formula & symmetry & system & method & result \\
\hline
ordered Sb₂Se₁.₅S₀.₅Te & Pm & - & PBE+D3(BJ) & max. Γ phonon freq. (computed cell) 225.4 1/cm; ΔH_mix relative to Sb₂Se₂Te (R3̄m) and Sb₂S₂Te (R3̄m) 0.016 meV per atom \\
Al3GaP4 & P-43m & - & GFN1-xTB (tight binding) & max. Γ phonon freq. (computed cell) 369.1 1/cm \\
ordered Cs₀.₅Rb₀.₅CdBr₃ & Fm3̄m & - & PBEsol & max. Γ phonon freq. (computed cell) 182.2 1/cm; G_H 13.18 GPa; Young's modulus (Voigt–Reuss–Hill average) 34.46 GPa; ν_H 0.307; isotropic aggregate V_P 3.176 km s⁻¹; transverse elastic wave velocity in the polycrystal 1.675 km s⁻¹ \\
ordered NaTa₀.₅Nb₀.₅O₃ & P4/m & - & PBEsol & max. Γ phonon freq. (computed cell) 885.1 1/cm \\
K2AgInCl6 & Fm-3m & - & PBEsol & max. Γ phonon freq. (computed cell) 293.5 1/cm \\
CaSiO₃ & R3̄c & - & r2SCAN & max. Γ phonon freq. (computed cell) 1094 1/cm \\
GeHfSn₄N₈ & Pm & - & PET-OMat-S+D3(BJ) (machine-learned potential) & max. Γ phonon freq. (computed cell) 812.4 1/cm \\
Li2BrCl & P4/mmm & - & r2SCAN & max. Γ phonon freq. (computed cell) 266.8 1/cm; ΔH_mix relative to LiCl (Fm3̄m) and LiBr (Fm3̄m) 15.77 meV per atom \\
ordered PbHf₀.₂₅Zr₀.₇₅O₃ & I4mm & - & SevenNet-0 (machine-learned potential) & max. Γ phonon freq. (computed cell) 751.0 1/cm \\
Al2AsP & P-4m2 & - & vdW-DF-C09 & max. Γ phonon freq. (computed cell) 418.3 1/cm; ΔH_mix relative to AlP (F4̄3m) and AlAs (F4̄3m) 6.763 meV per atom \\
Ga4SbAs3 & P-43m & - & MACE-MPA-0 (machine-learned potential) & max. Γ phonon freq. (computed cell) 235.2 1/cm; ΔH_mix relative to GaAs (F4̄3m) and GaSb (F4̄3m) 21.42 meV per atom \\
Ba₄Pd₈PN₃Sb₄ & I4mm & - & PET-OMat-S (machine-learned potential) & max. Γ phonon freq. (computed cell) 286.0 1/cm \\
Al₈C₃Si₂Ge & Cm & - & PET-MAD-S 1.6 (machine-learned potential) & max. Γ phonon freq. (computed cell) 775.6 1/cm \\
zinc-blende CdS & F-43m & - & revPBE+D3(BJ) & max. Γ phonon freq. (computed cell) 290.1 1/cm \\
SrCaTiRuO₆ & Pmmm & - & SevenNet-l3i5 (machine-learned potential) & max. Γ phonon freq. (computed cell) 777.1 1/cm \\
ScNbO4 & I-4m2 & - & PBEsol & max. Γ phonon freq. (computed cell) 862.1 1/cm \\
ordered TiPtSi₀.₅Ge₀.₅ & P4̄m2 & - & r2SCAN & max. Γ phonon freq. (computed cell) 359.8 1/cm; ΔH_mix relative to TiPtGe (F4̄3m) and TiPtSi (F4̄3m) -1.286 meV per atom \\
Ca2ScVO6 & I4/m & - & PET-MAD-S 1.6+D3(BJ) (machine-learned potential) & max. Γ phonon freq. (computed cell) 834.3 1/cm \\
zincblende Si₀.₅Ge₀.₅ & - & - & LDA & max. Γ phonon freq. (computed cell) 416.6 1/cm; enthalpy of mixing ΔH_mix with respect to pure Fd3̄m silicon and Fd3̄m germanium 15.24 meV per atom \\
CsCdI₃ & Pm3̄m & - & r2SCAN & max. Γ phonon freq. (computed cell) 132.0 1/cm \\
Ca3Ag3As2P & P-62m & - & PBEsol & max. Γ phonon freq. (computed cell) 243.5 1/cm; ΔH_mix relative to CaAgAs (P6̄2m) and CaAgP (P6̄2m) 4.834 meV per atom \\
ordered Sn₀.₂₅Si₀.₇₅ & P3m1 & - & PBE & max. Γ phonon freq. (computed cell) 449.1 1/cm; enthalpy of mixing ΔH_mix with respect to pure P63/mmc silicon and P63/mmc tin 142.8 meV per atom \\
MgVPO₆ & Cm & - & LDA & max. Γ phonon freq. (computed cell) 1178 1/cm \\
WSeS & - & atomically thin sheet & PBE & max. Γ phonon freq. (computed cell) 402.8 1/cm \\